DFT results

Within r2SCAN+rVV10, AgAuBi2Sn6 (C2, No. 5) is found to have a formation energy of 0.08 eV per atom.